Computed values

Within GFN1-xTB (tight binding), Ti2NbVN4 (space group C2/m) is found to have a cell volume per atom of 8.2 Å^3/atom.